Calculated properties

We ran G0W0@ωB97X-D3(BJ)//ωB97X-D3(BJ) on gaseous tfac (name: the neutral radical of the trifluoroacetylacetonato ligand) (remark: not checked against measurements) and found that its binding energy of occupied level 7 (counted from the highest, with levels of like energy grouped) is 14.0 eV, its binding energy of occupied level 8 (counted from the highest, with levels of like energy grouped) is 14.5 eV, its binding energy of occupied level 9 (counted from the highest, with levels of like energy grouped) is 14.5 eV, its binding energy of occupied level 10 (counted from the highest, with levels of like energy grouped) is 15.4 eV, its binding energy of occupied level 11 (counted from the highest, with levels of like energy grouped) is 15.4 eV and its binding energy of occupied level 12 (counted from the highest, with levels of like energy grouped) is 15.8 eV.
We ran G0W0@ωB97X-D3(BJ)//ωB97X-D3(BJ) on gaseous IrOCl3 (name: trichlorooxoiridium) (remark: not checked against measurements) and found that its binding energy of occupied level 7 (counted from the highest, with levels of like energy grouped) is 16.3 eV, its binding energy of occupied level 8 (counted from the highest, with levels of like energy grouped) is 16.6 eV, its binding energy of occupied level 9 (counted from the highest, with levels of like energy grouped) is 25.6 eV and its binding energy of occupied level 10 (counted from the highest, with levels of like energy grouped) is 30.7 eV.
When gaseous Mn(O2CH) (name: (formato)manganese) is calculated with G0W0@ωB97X-D3(BJ)//ωB97X-D3(BJ) (remark: not checked against measurements), the binding energy of occupied level 7 (counted from the highest, with levels of like energy grouped) is 13.7 eV, the binding energy of occupied level 8 (counted from the highest, with levels of like energy grouped) is 14.0 eV, the binding energy of occupied level 9 (counted from the highest, with levels of like energy grouped) is 15.4 eV, the binding energy of occupied level 10 (counted from the highest, with levels of like energy grouped) is 15.7 eV, the binding energy of occupied level 11 (counted from the highest, with levels of like energy grouped) is 16.1 eV and the binding energy of occupied level 12 (counted from the highest, with levels of like energy grouped) is 16.5 eV.
When gaseous ScEt3 (name: triethylscandium) is calculated with G0W0@ωB97X-D3(BJ)//ωB97X-D3(BJ) (remark: not checked against measurements), the binding energy of occupied level 7 (counted from the highest, with levels of like energy grouped) is 15.1 eV, the binding energy of occupied level 8 (counted from the highest, with levels of like energy grouped) is 15.4 eV, the binding energy of occupied level 9 (counted from the highest, with levels of like energy grouped) is 19.5 eV, the binding energy of occupied level 10 (counted from the highest, with levels of like energy grouped) is 23.8 eV and the binding energy of occupied level 11 (counted from the highest, with levels of like energy grouped) is 37.3 eV.
When gaseous CuCl(NH2) (name: amidochlorocopper) is calculated with G0W0@ωB97X-D3(BJ)//ωB97X-D3(BJ) (remark: not checked against measurements), the binding energy of occupied level 7 (counted from the highest, with levels of like energy grouped) is 11.7 eV, the binding energy of occupied level 8 (counted from the highest, with levels of like energy grouped) is 11.9 eV, the binding energy of occupied level 9 (counted from the highest, with levels of like energy grouped) is 11.9 eV, the binding energy of occupied level 10 (counted from the highest, with levels of like energy grouped) is 12.1 eV, the binding energy of occupied level 11 (counted from the highest, with levels of like energy grouped) is 12.2 eV and the binding energy of occupied level 12 (counted from the highest, with levels of like energy grouped) is 12.3 eV.
We ran G0W0@ωB97X-D3(BJ)//ωB97X-D3(BJ) on gaseous Ni(PF3)3 (name: tris(trifluorophosphine)nickel) (remark: not checked against measurements) and found that its binding energy of occupied level 7 (counted from the highest, with levels of like energy grouped) is 16.5 eV, its binding energy of occupied level 8 (counted from the highest, with levels of like energy grouped) is 17.6 eV, its binding energy of occupied level 9 (counted from the highest, with levels of like energy grouped) is 18.7 eV, its binding energy of occupied level 10 (counted from the highest, with levels of like energy grouped) is 19.0 eV, its binding energy of occupied level 11 (counted from the highest, with levels of like energy grouped) is 19.6 eV and its binding energy of occupied level 12 (counted from the highest, with levels of like energy grouped) is 22.7 eV.
When gaseous AsH2(NMe2) (name: (dimethylamino)arsine) is calculated with G0W0@ωB97X-D3(BJ)//ωB97X-D3(BJ), the binding energy of occupied level 7 (counted from the highest, with levels of like energy grouped) is 15.4 eV, the binding energy of occupied level 8 (counted from the highest, with levels of like energy grouped) is 15.8 eV and the binding energy of occupied level 9 (counted from the highest, with levels of like energy grouped) is 19.2 eV.
We ran G0W0@ωB97X-D3(BJ)//ωB97X-D3(BJ) on gaseous SiH2(NEt2) (name: (diethylamido)dihydridosilicon) (remark: not checked against measurements) and found that its binding energy of occupied level 7 (counted from the highest, with levels of like energy grouped) is 12.6 eV, its binding energy of occupied level 8 (counted from the highest, with levels of like energy grouped) is 12.9 eV, its binding energy of occupied level 9 (counted from the highest, with levels of like energy grouped) is 13.4 eV, its binding energy of occupied level 10 (counted from the highest, with levels of like energy grouped) is 13.6 eV, its binding energy of occupied level 11 (counted from the highest, with levels of like energy grouped) is 14.5 eV and its binding energy of occupied level 12 (counted from the highest, with levels of like energy grouped) is 14.6 eV.
We ran G0W0@ωB97X-D3(BJ)//ωB97X-D3(BJ) on gaseous thd (name: the neutral radical of the 2,2,6,6-tetramethyl-3,5-heptanedionato ligand) (remark: not checked against measurements) and found that its binding energy of occupied level 7 (counted from the highest, with levels of like energy grouped) is 13.0 eV, its binding energy of occupied level 8 (counted from the highest, with levels of like energy grouped) is 13.1 eV, its binding energy of occupied level 9 (counted from the highest, with levels of like energy grouped) is 13.4 eV, its binding energy of occupied level 10 (counted from the highest, with levels of like energy grouped) is 13.5 eV, its binding energy of occupied level 11 (counted from the highest, with levels of like energy grouped) is 13.7 eV and its binding energy of occupied level 12 (counted from the highest, with levels of like energy grouped) is 13.8 eV.
When gaseous BrF2 (name: bromine difluoride) is calculated with G0W0@ωB97X-D3(BJ)//ωB97X-D3(BJ) (remark: not checked against measurements), the binding energy of occupied level 7 (counted from the highest, with levels of like energy grouped) is 15.6 eV, the binding energy of occupied level 8 (counted from the highest, with levels of like energy grouped) is 15.6 eV, the binding energy of occupied level 9 (counted from the highest, with levels of like energy grouped) is 16.3 eV, the binding energy of occupied level 10 (counted from the highest, with levels of like energy grouped) is 16.8 eV, the binding energy of occupied level 11 (counted from the highest, with levels of like energy grouped) is 18.0 eV and the binding energy of occupied level 12 (counted from the highest, with levels of like energy grouped) is 18.5 eV.
When gaseous OsOF4 (name: tetrafluorooxoosmium) is calculated with G0W0@ωB97X-D3(BJ)//ωB97X-D3(BJ) (remark: not checked against measurements), the binding energy of occupied level 7 (counted from the highest, with levels of like energy grouped) is 18.3 eV, the binding energy of occupied level 8 (counted from the highest, with levels of like energy grouped) is 18.5 eV, the binding energy of occupied level 9 (counted from the highest, with levels of like energy grouped) is 18.7 eV, the binding energy of occupied level 10 (counted from the highest, with levels of like energy grouped) is 18.8 eV, the binding energy of occupied level 11 (counted from the highest, with levels of like energy grouped) is 32.6 eV and the binding energy of occupied level 12 (counted from the highest, with levels of like energy grouped) is 37.0 eV.
When gaseous GeMe3(dmp) (name: (3-dimethylaminopropyl)trimethylgermane) is calculated with G0W0@ωB97X-D3(BJ)//ωB97X-D3(BJ), the binding energy of occupied level 7 (counted from the highest, with levels of like energy grouped) is 13.5 eV, the binding energy of occupied level 8 (counted from the highest, with levels of like energy grouped) is 13.9 eV, the binding energy of occupied level 9 (counted from the highest, with levels of like energy grouped) is 14.1 eV, the binding energy of occupied level 10 (counted from the highest, with levels of like energy grouped) is 14.5 eV, the binding energy of occupied level 11 (counted from the highest, with levels of like energy grouped) is 15.5 eV and the binding energy of occupied level 12 (counted from the highest, with levels of like energy grouped) is 15.8 eV.
We ran G0W0@ωB97X-D3(BJ)//ωB97X-D3(BJ) on gaseous PtBr(CO)2 (name: bromodicarbonylplatinum) (remark: not checked against measurements) and found that its binding energy of occupied level 7 (counted from the highest, with levels of like energy grouped) is 11.1 eV, its binding energy of occupied level 8 (counted from the highest, with levels of like energy grouped) is 11.5 eV, its binding energy of occupied level 9 (counted from the highest, with levels of like energy grouped) is 11.5 eV, its binding energy of occupied level 10 (counted from the highest, with levels of like energy grouped) is 11.8 eV, its binding energy of occupied level 11 (counted from the highest, with levels of like energy grouped) is 12.8 eV and its binding energy of occupied level 12 (counted from the highest, with levels of like energy grouped) is 17.1 eV.
We ran G0W0@ωB97X-D3(BJ)//ωB97X-D3(BJ) on gaseous RhI(CO)2 (name: dicarbonyliodorhodium) (remark: not checked against measurements) and found that its binding energy of occupied level 7 (counted from the highest, with levels of like energy grouped) is 11.8 eV, its binding energy of occupied level 8 (counted from the highest, with levels of like energy grouped) is 16.7 eV, its binding energy of occupied level 9 (counted from the highest, with levels of like energy grouped) is 16.9 eV, its binding energy of occupied level 10 (counted from the highest, with levels of like energy grouped) is 16.9 eV, its binding energy of occupied level 11 (counted from the highest, with levels of like energy grouped) is 17.2 eV and its binding energy of occupied level 12 (counted from the highest, with levels of like energy grouped) is 19.8 eV.
When gaseous SeMePh (name: methyl(phenyl)selenium) is calculated with G0W0@ωB97X-D3(BJ)//ωB97X-D3(BJ), the binding energy of occupied level 7 (counted from the highest, with levels of like energy grouped) is 12.7 eV, the binding energy of occupied level 8 (counted from the highest, with levels of like energy grouped) is 13.6 eV, the binding energy of occupied level 9 (counted from the highest, with levels of like energy grouped) is 14.5 eV, the binding energy of occupied level 10 (counted from the highest, with levels of like energy grouped) is 14.9 eV, the binding energy of occupied level 11 (counted from the highest, with levels of like energy grouped) is 15.0 eV and the binding energy of occupied level 12 (counted from the highest, with levels of like energy grouped) is 15.3 eV.
We ran G0W0@ωB97X-D3(BJ)//ωB97X-D3(BJ) on gaseous Y(tBu)Cl2 (name: (tert-butyl)dichloroyttrium) (remark: not checked against measurements) and found that its binding energy of occupied level 7 (counted from the highest, with levels of like energy grouped) is 13.7 eV, its binding energy of occupied level 8 (counted from the highest, with levels of like energy grouped) is 14.4 eV, its binding energy of occupied level 9 (counted from the highest, with levels of like energy grouped) is 15.2 eV, its binding energy of occupied level 10 (counted from the highest, with levels of like energy grouped) is 15.9 eV, its binding energy of occupied level 11 (counted from the highest, with levels of like energy grouped) is 18.2 eV and its binding energy of occupied level 12 (counted from the highest, with levels of like energy grouped) is 22.4 eV.